First-principles data

Crystal	Space group	System	Functional	Result
hexagonal BaNi<sub>2</sub>In<sub>9</sub>	P6/mmm, No. 191	face: (0 0 1)	a learned potential, on slabs that it relaxed and DFT didn't	weighted surface energy ⟨γ⟩ from the Wulff construction (slabs optimised with an ML potential, not with DFT) 0.69 J m-2; surface area share of the dominant form in the equilibrium morphology (slabs relaxed by ML potential, not DFT) 42 %; flatness of the Wulff construction from slabs optimized with a machine-learned interatomic potential and not with DFT 1; Wulff shape elongation (MLIP-relaxed slabs, no DFT relaxation) 1; equilibrium morphology sphericity (slabs optimised by ML potential, not by DFT) 0.96; {001} contribution to the surface area of the equilibrium crystal shape (ECS), from slabs optimized with an ML potential rather than DFT 8.1 %
tetragonal LaTa<sub>2</sub>Ge<sub>2</sub>	I4/mmm, No. 139	-	a learned potential, on slabs that it relaxed and DFT didn't	weighted surface energy ⟨γ⟩ from the Wulff construction (slabs optimised with an ML potential, not with DFT) 2.02 J m-2; surface area share of the dominant form in the equilibrium morphology (slabs relaxed by ML potential, not DFT) 32 %; flatness of the Wulff construction from slabs optimized with a machine-learned interatomic potential and not with DFT 1.194; Wulff shape elongation (MLIP-relaxed slabs, no DFT relaxation) 1; equilibrium morphology sphericity (slabs optimised by ML potential, not by DFT) 0.96
O'3-NaNiO<sub>2</sub>	-	-	a learned potential, on slabs that it relaxed and DFT didn't	weighted surface energy ⟨γ⟩ from the Wulff construction (slabs optimised with an ML potential, not with DFT) 0.74 J m-2; surface area share of the dominant form in the equilibrium morphology (slabs relaxed by ML potential, not DFT) 53 %; flatness of the Wulff construction from slabs optimized with a machine-learned interatomic potential and not with DFT 1.5; Wulff shape elongation (MLIP-relaxed slabs, no DFT relaxation) 1.08; equilibrium morphology sphericity (slabs optimised by ML potential, not by DFT) 0.80
monoclinic Sc<sub>8</sub>Te<sub>3</sub>	C2/m, No. 12	-	a learned potential, on slabs that it relaxed and DFT didn't	weighted surface energy ⟨γ⟩ from the Wulff construction (slabs optimised with an ML potential, not with DFT) 1.22 J m-2; surface area share of the dominant form in the equilibrium morphology (slabs relaxed by ML potential, not DFT) 12 %; flatness of the Wulff construction from slabs optimized with a machine-learned interatomic potential and not with DFT 1.02; Wulff shape elongation (MLIP-relaxed slabs, no DFT relaxation) 1.09; equilibrium morphology sphericity (slabs optimised by ML potential, not by DFT) 0.96